First-principles data

NiPd₄In₅ (P4/mmm, no. 123) by r²SCAN -> ωp 7.24 eV, rms electron group velocity at EF 10.2 ×10⁵ m/s, product of resistivity and mean free path 9.67 ×10⁻¹⁶ Ω m², ħω_p,min 6.86 eV, Drude plasma energy (maximum over directions) 7.42 eV, ρ × λ (best axis) 9.13 ×10⁻¹⁶ Ω m²
YAg₄Zn₂ (I4/mmm, no. 139) by r²SCAN -> ωp 5.35 eV, rms electron group velocity at EF 6.52 ×10⁵ m/s, product of resistivity and mean free path 12.2 ×10⁻¹⁶ Ω m², ħω_p,min 5.17 eV, Drude plasma energy (maximum over directions) 5.45 eV, ρ × λ (best axis) 11.7 ×10⁻¹⁶ Ω m²
Sr₈NiZn₂ (C2/m, no. 12) by r²SCAN+rVV10 -> ωp 1.89 eV, rms electron group velocity at EF 2.68 ×10⁵ m/s, product of resistivity and mean free path 39.6 ×10⁻¹⁶ Ω m², ħω_p,min 1.76 eV, Drude plasma energy (maximum over directions) 2.08 eV, ρ × λ (best axis) 34.1 ×10⁻¹⁶ Ω m²
ScMg (Pmmn, no. 59) by r²SCAN -> ωp 2.76 eV, rms electron group velocity at EF 2.62 ×10⁵ m/s, product of resistivity and mean free path 19.1 ×10⁻¹⁶ Ω m², ħω_p,min 1.99 eV, Drude plasma energy (maximum over directions) 3.28 eV, ρ × λ (best axis) 15.7 ×10⁻¹⁶ Ω m²
Y₅Al₂Se₂ (Cmce, no. 64) by r²SCAN -> ωp 1.75 eV, rms electron group velocity at EF 2.14 ×10⁵ m/s, product of resistivity and mean free path 37.3 ×10⁻¹⁶ Ω m², ħω_p,min 1.52 eV, Drude plasma energy (maximum over directions) 1.93 eV, ρ × λ (best axis) 30.2 ×10⁻¹⁶ Ω m²
SrCaNi₄Ge₂ (P6̄m2, no. 187) by r²SCAN -> ωp 5.27 eV, rms electron group velocity at EF 5.91 ×10⁵ m/s, product of resistivity and mean free path 10.9 ×10⁻¹⁶ Ω m², ħω_p,min 1.75 eV, Drude plasma energy (maximum over directions) 6.33 eV, ρ × λ (best axis) 7.62 ×10⁻¹⁶ Ω m²
YbAu₂Si₂ (I4/mmm, no. 139) by r²SCAN -> ωp 4.77 eV, rms electron group velocity at EF 6.38 ×10⁵ m/s, product of resistivity and mean free path 14.4 ×10⁻¹⁶ Ω m², ħω_p,min 4.66 eV, Drude plasma energy (maximum over directions) 4.99 eV, ρ × λ (best axis) 12.5 ×10⁻¹⁶ Ω m²
Y2Ni2Ge (C2/c) by r²SCAN -> ωp 2.23 eV, rms electron group velocity at EF 2.48 ×10⁵ m/s, product of resistivity and mean free path 26.5 ×10⁻¹⁶ Ω m², ħω_p,min 2.09 eV, Drude plasma energy (maximum over directions) 2.41 eV, ρ × λ (best axis) 23.3 ×10⁻¹⁶ Ω m²
BaPdAl₄ (Cmcm, no. 63) by r²SCAN -> ωp 4.33 eV, rms electron group velocity at EF 6.98 ×10⁵ m/s, product of resistivity and mean free path 19.6 ×10⁻¹⁶ Ω m², ħω_p,min 2.93 eV, Drude plasma energy (maximum over directions) 5.62 eV, ρ × λ (best axis) 11.6 ×10⁻¹⁶ Ω m²
NdIrP (I4₁md, no. 109) by r²SCAN -> ωp 3.46 eV, rms electron group velocity at EF 4.15 ×10⁵ m/s, product of resistivity and mean free path 17.9 ×10⁻¹⁶ Ω m², ħω_p,min 3.14 eV, Drude plasma energy (maximum over directions) 3.61 eV, ρ × λ (best axis) 16.1 ×10⁻¹⁶ Ω m²
TaV₂W₃Mo₆ (Cmmm, no. 65) by r²SCAN -> ωp 6.33 eV, rms electron group velocity at EF 7.54 ×10⁵ m/s, product of resistivity and mean free path 10.0 ×10⁻¹⁶ Ω m², ħω_p,min 5.96 eV, Drude plasma energy (maximum over directions) 6.56 eV, ρ × λ (best axis) 9.11 ×10⁻¹⁶ Ω m²
NiRh₄Ge₂ (R3̄m, no. 166) by r²SCAN -> ωp 4.12 eV, rms electron group velocity at EF 4.42 ×10⁵ m/s, product of resistivity and mean free path 15.8 ×10⁻¹⁶ Ω m², ħω_p,min 3.79 eV, Drude plasma energy (maximum over directions) 4.27 eV, ρ × λ (best axis) 14.3 ×10⁻¹⁶ Ω m²
SmCu₄Ag (F4̄3m, no. 216) by r²SCAN -> ωp 3.22 eV, rms electron group velocity at EF 3.62 ×10⁵ m/s, product of resistivity and mean free path 20.3 ×10⁻¹⁶ Ω m²
YAg₅ (F4̄3m, no. 216) by r²SCAN -> ωp 4.01 eV, rms electron group velocity at EF 4.48 ×10⁵ m/s, product of resistivity and mean free path 15.9 ×10⁻¹⁶ Ω m²
Mg₂Ni₃In₂ (R3m, no. 160) by r²SCAN -> ωp 4.81 eV, rms electron group velocity at EF 6.55 ×10⁵ m/s, product of resistivity and mean free path 14.3 ×10⁻¹⁶ Ω m², ħω_p,min 3.77 eV, Drude plasma energy (maximum over directions) 5.26 eV, ρ × λ (best axis) 12.0 ×10⁻¹⁶ Ω m²
Sr₅LaAg₆ (Immm, no. 71) by r²SCAN -> ωp 3.97 eV, rms electron group velocity at EF 4.94 ×10⁵ m/s, product of resistivity and mean free path 16.3 ×10⁻¹⁶ Ω m², ħω_p,min 3.54 eV, Drude plasma energy (maximum over directions) 4.17 eV, ρ × λ (best axis) 14.6 ×10⁻¹⁶ Ω m²
BaY₃(BO₃)₄ (R32, no. 155) by r²SCAN -> ωp 0.74 eV, rms electron group velocity at EF 0.72 ×10⁵ m/s, product of resistivity and mean free path 69.7 ×10⁻¹⁶ Ω m², ħω_p,min 0.56 eV, Drude plasma energy (maximum over directions) 0.82 eV, ρ × λ (best axis) 60.5 ×10⁻¹⁶ Ω m²
V₇S₈ (P1̄, no. 2) by r²SCAN -> ωp 0.24 eV, rms electron group velocity at EF 0.95 ×10⁵ m/s, product of resistivity and mean free path 924 ×10⁻¹⁶ Ω m², ħω_p,min 0.21 eV, Drude plasma energy (maximum over directions) 0.27 eV, ρ × λ (best axis) 810 ×10⁻¹⁶ Ω m²
Zr₂InC MAX phase (P6₃/mmc, no. 194) by r²SCAN -> ωp 3.83 eV, rms electron group velocity at EF 6.33 ×10⁵ m/s, product of resistivity and mean free path 21.7 ×10⁻¹⁶ Ω m², ħω_p,min 1.81 eV, Drude plasma energy (maximum over directions) 4.51 eV, ρ × λ (best axis) 16.0 ×10⁻¹⁶ Ω m²
Mg₂Ni₂Zn (P4/mbm, no. 127) by r²SCAN -> ωp 5.05 eV, rms electron group velocity at EF 4.69 ×10⁵ m/s, product of resistivity and mean free path 10.3 ×10⁻¹⁶ Ω m², ħω_p,min 4.39 eV, Drude plasma energy (maximum over directions) 6.15 eV, ρ × λ (best axis) 9.06 ×10⁻¹⁶ Ω m²
Mg₂Rh₅PtB₂ (P4/mbm, no. 127) by r²SCAN -> ωp 4.22 eV, rms electron group velocity at EF 3.54 ×10⁵ m/s, product of resistivity and mean free path 11.1 ×10⁻¹⁶ Ω m², ħω_p,min 2.64 eV, Drude plasma energy (maximum over directions) 6.30 eV, ρ × λ (best axis) 5.67 ×10⁻¹⁶ Ω m²
NbPtGe (Pnma, no. 62) by r²SCAN -> ωp 2.70 eV, rms electron group velocity at EF 2.85 ×10⁵ m/s, product of resistivity and mean free path 20.8 ×10⁻¹⁶ Ω m², ħω_p,min 2.57 eV, Drude plasma energy (maximum over directions) 2.82 eV, ρ × λ (best axis) 18.5 ×10⁻¹⁶ Ω m²
ZrNiZn5 (P4/mmm) by r²SCAN -> ωp 4.70 eV, rms electron group velocity at EF 5.97 ×10⁵ m/s, product of resistivity and mean free path 14.0 ×10⁻¹⁶ Ω m², ħω_p,min 4.60 eV, Drude plasma energy (maximum over directions) 4.75 eV, ρ × λ (best axis) 13.5 ×10⁻¹⁶ Ω m²
Ti₂NiGa₃ (Pmm2, no. 25) by r²SCAN -> ωp 2.83 eV, rms electron group velocity at EF 3.31 ×10⁵ m/s, product of resistivity and mean free path 21.0 ×10⁻¹⁶ Ω m², ħω_p,min 1.70 eV, Drude plasma energy (maximum over directions) 3.87 eV, ρ × λ (best axis) 11.6 ×10⁻¹⁶ Ω m²